| compound | symmetry | method | remark | highest Γ-point phonon frequency [cm⁻¹] |
|---|---|---|---|---|
| Ti3PbB | Pm-3m | r2SCAN meta-GGA | without LO-TO splitting | 650 |